Within r2SCAN+rVV10 and r2SCAN, Ba6 S8 Zr1 (space group Fm3̄m) is found to have a frequency of the most intense IR-active phonon of 200 1/cm, an IIR of the strongest band of 2210 km/mol, a total infrared intensity of 6229 km/mol and a highest infrared-active longitudinal optical mode frequency of 285 1/cm.

Within r2SCAN, Sm2O3 (space group Ia-3) is found to have a frequency of the most intense IR-active phonon of 263 1/cm, an IIR of the strongest band of 1772 km/mol, a total infrared intensity of 4172 km/mol and a highest infrared-active longitudinal optical mode frequency of 582 1/cm.

Within r2SCAN+rVV10 and r2SCAN, Cs2 Hg3 S8 Sn2 (space group P1̄) is found to have a frequency of the most intense IR-active phonon of 328 1/cm, an IIR of the strongest band of 502 km/mol, a total infrared intensity of 3344 km/mol and a highest infrared-active longitudinal optical mode frequency of 371 1/cm.

Within r2SCAN+U+rVV10 and HSE06, Br6 K4 Mn1 (space group R3̄c) is found to have a frequency of the most intense IR-active phonon of 144 1/cm, an IIR of the strongest band of 267 km/mol, a total infrared intensity of 997 km/mol and a highest infrared-active longitudinal optical mode frequency of 193 1/cm.

B2 Ca1 O6 Zn2 (space group P3̄) was studied in r2SCAN+rVV10 and r2SCAN, where its frequency of the most intense IR-active phonon equals 1246 1/cm, its IIR of the strongest band equals 5258 km/mol, its total infrared intensity equals 7701 km/mol and its highest infrared-active longitudinal optical mode frequency equals 1377 1/cm.

Within r2SCAN+U and HSE06, Fe2 La2 O7 Sr1 (space group I4mm) is found to have a frequency of the most intense IR-active phonon of 263 1/cm, an IIR of the strongest band of 2405 km/mol, a total infrared intensity of 12279 km/mol and a highest infrared-active longitudinal optical mode frequency of 717 1/cm.

Within r2SCAN+U and PBEsol+U, Ba1 O9 V4 (space group P2/c) is found to have a frequency of the most intense IR-active phonon of 478 1/cm, an IIR of the strongest band of 2275 km/mol, a total infrared intensity of 12563 km/mol and a highest infrared-active longitudinal optical mode frequency of 1001 1/cm.

Within r2SCAN+rVV10 and r2SCAN, Ba2 Ca1 Se4 Sr1 (space group P2/m) is found to have a frequency of the most intense IR-active phonon of 123 1/cm, an IIR of the strongest band of 298 km/mol, a total infrared intensity of 1769 km/mol and a highest infrared-active longitudinal optical mode frequency of 218 1/cm.

Within r2SCAN, F4 Na2 Pd1 (space group P2₁/c) is found to have a frequency of the most intense IR-active phonon of 493 1/cm, an IIR of the strongest band of 304 km/mol, a total infrared intensity of 1093 km/mol and a highest infrared-active longitudinal optical mode frequency of 575 1/cm.

B2 Mg3 O8 Pt1 (space group C2/m) was studied in r2SCAN, where its frequency of the most intense IR-active phonon equals 1423 1/cm, its IIR of the strongest band equals 2184 km/mol, its total infrared intensity equals 9694 km/mol and its highest infrared-active longitudinal optical mode frequency equals 1504 1/cm.

Mg2 N4 W1 Zn1 (space group I4̄2m) was studied in r2SCAN, where its frequency of the most intense IR-active phonon equals 715 1/cm, its IIR of the strongest band equals 3825 km/mol, its total infrared intensity equals 7871 km/mol and its highest infrared-active longitudinal optical mode frequency equals 848 1/cm.

Ca2 Ga1 O6 V1 (space group P2₁/c) was studied in r2SCAN, where its frequency of the most intense IR-active phonon equals 181 1/cm, its IIR of the strongest band equals 2697 km/mol, its total infrared intensity equals 15460 km/mol and its highest infrared-active longitudinal optical mode frequency equals 758 1/cm.

Ag3 Cu1 F6 (space group P2₁/c) was studied in r2SCAN and HSE06, where its frequency of the most intense IR-active phonon equals 438 1/cm, its IIR of the strongest band equals 403 km/mol, its total infrared intensity equals 1850 km/mol and its highest infrared-active longitudinal optical mode frequency equals 484 1/cm.

Within r2SCAN+rVV10 and HSE06, Cs1 Gd1 S2 (space group P6₃/mmc) is found to have a frequency of the most intense IR-active phonon of 173 1/cm, an IIR of the strongest band of 1123 km/mol, a total infrared intensity of 1446 km/mol and a highest infrared-active longitudinal optical mode frequency of 288 1/cm.

Within r2SCAN, AgHf2(PO4)3 (space group R-3c) is found to have a frequency of the most intense IR-active phonon of 1012 1/cm, an IIR of the strongest band of 9392 km/mol, a total infrared intensity of 19370 km/mol and a highest infrared-active longitudinal optical mode frequency of 1249 1/cm.

HgZnS2 (space group Pmn21) was studied in r2SCAN, where its frequency of the most intense IR-active phonon equals 236 1/cm, its IIR of the strongest band equals 391 km/mol, its total infrared intensity equals 1280 km/mol and its highest infrared-active longitudinal optical mode frequency equals 327 1/cm.

Within r2SCAN, Ca2PN3 (space group Cmce) is found to have a frequency of the most intense IR-active phonon of 891 1/cm, an IIR of the strongest band of 1119 km/mol, a total infrared intensity of 7569 km/mol and a highest infrared-active longitudinal optical mode frequency of 1111 1/cm.

Within r2SCAN, Ba3Sc2O5Te (space group P4/mmm) is found to have a frequency of the most intense IR-active phonon of 277 1/cm, an IIR of the strongest band of 4909 km/mol, a total infrared intensity of 10359 km/mol and a highest infrared-active longitudinal optical mode frequency of 788 1/cm.

MgH₄C₄O₆ (space group I222) was studied in r2SCAN, where its frequency of the most intense IR-active phonon equals 3529 1/cm, its IIR of the strongest band equals 1927 km/mol, its total infrared intensity equals 7145 km/mol and its highest infrared-active longitudinal optical mode frequency equals 3570 1/cm.

As2 Mo1 O9 Rb2 (space group P1̄) was studied in r2SCAN, where its frequency of the most intense IR-active phonon equals 766 1/cm, its IIR of the strongest band equals 1814 km/mol, its total infrared intensity equals 8606 km/mol and its highest infrared-active longitudinal optical mode frequency equals 979 1/cm.

Ca2 Ni1 O6 Sb1 (space group P1̄) was studied in r2SCAN+U and HSE06, where its frequency of the most intense IR-active phonon equals 631 1/cm, its IIR of the strongest band equals 798 km/mol, its total infrared intensity equals 8189 km/mol and its highest infrared-active longitudinal optical mode frequency equals 742 1/cm.

Within r2SCAN+U and HSE06, clinopyroxene CaFeGe₂O₆ is found to have a frequency of the most intense IR-active phonon of 340 1/cm, an IIR of the strongest band of 1046 km/mol, a total infrared intensity of 5890 km/mol and a highest infrared-active longitudinal optical mode frequency of 874 1/cm.

ZnC₄N₂H₄I₂ (space group P2₁/m) was studied in r2SCAN+rVV10 and r2SCAN, where its frequency of the most intense IR-active phonon equals 1447 1/cm, its IIR of the strongest band equals 241 km/mol, its total infrared intensity equals 1140 km/mol and its highest infrared-active longitudinal optical mode frequency equals 3184 1/cm.

Within r2SCAN+U and HSE06, Ni1 O3 Pt1 (space group R3̄) is found to have a frequency of the most intense IR-active phonon of 570 1/cm, an IIR of the strongest band of 1195 km/mol, a total infrared intensity of 2279 km/mol and a highest infrared-active longitudinal optical mode frequency of 670 1/cm.

Al2 Mn1 S3 Se1 (space group P1) was studied in r2SCAN and HSE06, where its frequency of the most intense IR-active phonon equals 431 1/cm, its IIR of the strongest band equals 654 km/mol, its total infrared intensity equals 2783 km/mol and its highest infrared-active longitudinal optical mode frequency equals 493 1/cm.

Within r2SCAN+U and HSE06, F3 S1 V1 (space group P2₁/c) is found to have a frequency of the most intense IR-active phonon of 544 1/cm, an IIR of the strongest band of 507 km/mol, a total infrared intensity of 2108 km/mol and a highest infrared-active longitudinal optical mode frequency of 687 1/cm.

Within r2SCAN+U and HSE06, C2 Fe1 Mg1 O6 (space group P1̄) is found to have a frequency of the most intense IR-active phonon of 1431 1/cm, an IIR of the strongest band of 2855 km/mol, a total infrared intensity of 7612 km/mol and a highest infrared-active longitudinal optical mode frequency of 1598 1/cm.

Within r2SCAN, Cs1 H4 Li1 N2 O6 S2 (space group P1̄) is found to have a frequency of the most intense IR-active phonon of 1192 1/cm, an IIR of the strongest band of 1011 km/mol, a total infrared intensity of 7358 km/mol and a highest infrared-active longitudinal optical mode frequency of 3483 1/cm.

Within r2SCAN, Al2 Au1 Cu1 O4 (space group P6̄m2) is found to have a frequency of the most intense IR-active phonon of 497 1/cm, an IIR of the strongest band of 3281 km/mol, a total infrared intensity of 5570 km/mol and a highest infrared-active longitudinal optical mode frequency of 851 1/cm.

Be1 Mg1 P4 Sn2 (space group I4̄) was studied in r2SCAN, where its frequency of the most intense IR-active phonon equals 477 1/cm, its IIR of the strongest band equals 1102 km/mol, its total infrared intensity equals 3103 km/mol and its highest infrared-active longitudinal optical mode frequency equals 532 1/cm.

Within r2SCAN and HSE06, Cu3 O8 P2 (space group P1̄) is found to have a frequency of the most intense IR-active phonon of 1097 1/cm, an IIR of the strongest band of 2109 km/mol, a total infrared intensity of 9176 km/mol and a highest infrared-active longitudinal optical mode frequency of 1204 1/cm.

Within r2SCAN and HSE06, C1 F2 Gd1 K1 O3 (space group Fddd) is found to have a frequency of the most intense IR-active phonon of 1389 1/cm, an IIR of the strongest band of 1838 km/mol, a total infrared intensity of 4800 km/mol and a highest infrared-active longitudinal optical mode frequency of 1536 1/cm.